Computed values

According to DFT-PBEsol, orthorhombic VWC₂ [Pmm2] (+1% biaxial strain in the (001) plane) has a longest C–neighbour distance in the first coordination sphere of 2.176 angstrom and an ε_⊥ (normal to the (001) plane) of -0.706 %. According to DFT-PBE, cubic GeCo [Pm3̄m] (no spin) has a lattice constant a of 2.917 angstrom, a mass density of 8.802 g/cm^3 and a ⟨d_NN⟩ of 2.526 angstrom. Experimentally, GeCo (Ni3Sn4 type, C2/m) has a density of 8.24 g/cm³ (pycnometric). According to DFT-r2SCAN, monoclinic ZnSnSi₂O₆ [C2/c] (+2.25% biaxial strain in the (100) plane) has a lattice constant a of 10.72 angstrom, a b of 9.827 angstrom, a cell parameter along the c axis of 5.563 angstrom, a mass density of 4.081 g/cm^3, a ⟨d_NN⟩ of 1.711 angstrom and a shortest Si nearest-neighbour distance of 1.613 angstrom. According to r2SCAN+D3(BJ)-ATM, rhombohedral ordered Sn₁.₅Ge₁.₅N₄ [R3̄m] has a V/N of 11.4 Å³/atom. According to r2SCAN+D3(BJ), orthorhombic AlB₇As₈ [Pmm2] has a heat of formation of 0.41 eV per atom. At the HSE06@PBE level, orthorhombic Cd₂AgCCl [Imma] (Ima2 order) shows a calculated band gap of 2.05 eV. According to PET-MAD-S 1.6 (machine-learned potential), trigonal Sb₂AlP₂As [P3m1] has a V/N of 30.4 Å³/atom. At the DFT-PBEsol level, L12 HfAl3 [Pm-3m] shows a V/N of 16.7 Å³/atom. According to DFT-PBE, L10 NiFe [P4/mmm] has a lattice constant a of 2.517 angstrom, a cell parameter along the c axis of 3.585 angstrom, a mass density of 8.371 g/cm^3, a ⟨d_NN⟩ of 2.517 angstrom, a shortest Fe nearest-neighbour distance of 2.517 angstrom and a longest Fe–neighbour distance in the first coordination sphere of 2.526 angstrom. In experiments on NiFe (P4/mmm), a = 2.533, c = 3.582 Å (tetrataenite, X-ray diffraction). In experiments on NiFe (tetrataenite, P4/mmm), the density is 8.275 g/cm³ (calculated from cell). At the DFT-PBEsol level, a free-standing 2D crystal of AlN (+1.6% uniaxial strain along a shortest lattice vector, other dimensions held) shows an E_vac − E_CBM of 2.51 eV. According to EAM (force field), ZrTa [Cmmm] has a V/N of 20.3 Å³/atom. According to DFT-PBEsol, tetragonal ZnHg₂N₂ [I4/mmm] (on the lattice of Cd2ZnN2) has an average DOS within approximately ±0.2 eV of the Fermi level of 0.237 states/eV per atom.